Q: What does HISS give for interstitial-type O defect near the boundary of non-crystalline Al2O3 on non-crystalline InGaZnO4 (site in a-Al2O3 at 5.0 Å from interface no. 2, bound to 1 O in the +2 state and to 3 Al in the -2 state) (remark: one site in one model; its depth differs with its charge; the same calculation in HSE06 missed its lab check)?
A: The ε(0/-2) − E_VBM, a-InGaZnO4 is 2.69 eV.

Q: What does TASK give for N on O's site near the interface of amorphous SiO2 on amorphous InGaZnO4 (model 2) (3.5 Å into the amorphous InGaZnO4 from interface 2) (remark: one site in one model; one charge is only metastable; the glass itself may hold the carrier; includes a wider rearrangement of the stack; an unsure charge correction; its depth differs with its charge; the same calculation in HSE06 missed its lab check)?
A: The ε(+5/+3) − E_VBM, a-InGaZnO4 is -0.07 eV and the ε(+4/+3) − E_VBM, a-InGaZnO4 is -0.69 eV.